Calculated properties

With GGA-PBE, we obtain for delafossite copper(I) aluminate (R-3m, No. 166) (remark: of the electrons alone, at long wavelengths) an optical refractive index of 2.36 and a birefringence of 0.322.